Crystal & Theory & Result \\
\hline
CH$_{2}$C(O)CC(C)O adsorbed on the Mo(110) surface & rev-vdW-DF2 & net Bader charge of the adsorbate -2.80 e; Δφ on adsorption at 1.12 nm² per adsorbate -0.08 eV; highest adsorbate normal-mode frequency (harmonic approximation) 3071 cm^-1 \\
CHCHO adsorbed on the Ru(0001) surface & rev-vdW-DF2 & net Bader charge of the adsorbate -0.64 e; Δφ on adsorption at 1.02 nm² per adsorbate -0.36 eV; highest adsorbate normal-mode frequency (harmonic approximation) 2940 cm^-1 \\